Calculated properties

DFT (r2SCAN) predicts that TaTi2Si2C5 (P3m1) has a bulk modulus of 192 GPa.

PET-MAD-S 1.6 (machine-learned potential) predicts that Lu5CuSe6S2 (R3m) has a bulk modulus of 61 GPa.